Computed values

Task: estimate the r²SCAN result for Cu50Zr32Si18 metallic glass (at.%) (remark: a learned potential made the glass; the density missed its lab check).
Answer: mean coordination by solid-angle shells 11.783 and mean bond length by solid-angle shells 2.782 Å

Q: What does r2SCAN+rVV10 give for monoclinic IrTeSe4 (C2/m)?
A: The Vzz(Ir) is 9.16 ×10²¹ V/m², the EFG asymmetry parameter η at the Ir site is 0.82, the modulus of the iridium nuclear quadrupole coupling e²Qq/h is 181 MHz and the Ir NQR frequency ν_NQR (highest line) is 99.9 MHz.

Q: What does HSE06+SOC give for an InAlN (In content 18.75%)/InGaN (In content 18.75%) heterostructure grown on GaN(0001) (remark: this method failed a lab check: barrier for holes)?
A: The band offset VBM(In0.1875Al0.8125N) − VBM(In0.1875Ga0.8125N) is -0.555 eV.

Task: estimate the r²SCAN result for La(CO3)(OH) (P212121).
Answer: 1D u_rms(La) at 298 K 0.079 Å, 1D u_rms(H) at 298 K 0.184 Å, 1D u_rms(C) at 298 K 0.086 Å and 1D u_rms(O) at 298 K 0.109 Å

Q: What does r2SCAN with HSE06 band edges give for Gd on Zr's site in HfZrO4 (P-1) (in the growth that favours it most)?
A: The formation energy in the +1 charge state with the Fermi level at the valence band maximum is 1.38 eV, the formation energy in the 0 charge state with the Fermi level at the valence band maximum is 2.08 eV and the formation energy in the -1 charge state with the Fermi level at the valence band maximum is 2.85 eV.

Q: What does r2SCAN+SOC give for monoclinic MnCoC (P2_1/c)?
A: The m_orb(Mn) for M ∥ b is 0.014 μB, the m_orb(Co) for M ∥ b is 0.036 μB, the orbital moment μL of Mn for spins parallel to [1 0 0.29] is 0.021 μB and the orbital moment μL of Co for spins parallel to [1 0 0.29] is 0.039 μB.

Task: estimate the r2SCAN+SOC result for tetragonal Sc3FeRh4 (P4/mmm).
Answer: mL(Fe) with spins along the a direction 0.061 μB

Task: estimate the r²SCAN result for Ba6PdAg (P-31c).
Answer: Vzz(Ba) -7.26 ×10²¹ V/m², EFG asymmetry parameter η at the Ba site 0.30, modulus of the barium nuclear quadrupole coupling e²Qq/h 41.4 MHz, Ba NQR frequency ν_NQR (highest line) 21.0 MHz, Vzz(Pd) 0.30 ×10²¹ V/m² and EFG asymmetry parameter η at the Pd site 0.00